| Crystal | Symmetry | Functional | net magnetic moment μ [μB/atom] |
|---|---|---|---|
| GaGe2Br4Cl3 | P-1 | r2SCAN+D4 | 0.00 |
| Ra2SnBr3Cl3 | Pnma | HSEsol | 0.00 |